Within rev-vdW-DF2, HCOOH(ads) → HCO(ads) + OH(ads) on O-covered Mo(110), initial O coverage 10.7 atoms nm⁻² (1.12 nm² cell) (remark: this method missed its lab check on clean surfaces' barriers; the layer has a lower arrangement that the search missed; the barrier may be far too high, as the path may not begin at the reactant's lowest pose; counts from the reactant's rearranged layer; the top may be too high, as its layer is in a higher form than the reactant's) is found to have an Ea of the reverse step, with the products adsorbed apart as the reference of 2.33 eV and a transition-state energy relative to that on the clean surface, both referenced to the gas phase of 1.14 eV.

Within optB88-vdW//rev-vdW-DF2, the reaction Si2H6* + Cl* → SiH3SiH2* + HCl* on Rh(111) precovered with 6.0 Cl per nm² (1.01 nm² cell) (remark: the same calculation in rev-vdW-DF2 missed its lab check on clean surfaces' barriers; a bond is so stretched that an adsorbate may be little more than its pieces; an adsorbed state may be short-lived; the path may rise further; only an estimate, as no saddle converged) is found to have an Ea of the reverse step, with the products adsorbed apart as the reference of 2.28 eV.